Within GGA-PBEsol, Na2YInO4 [P2/m] is found to have a computed minimum direct band gap of 2.565 eV.